Simulation summary

- YSiAs2F13 (P1, No. 1): r2SCAN magnetic moment 0.00 μ_B/atom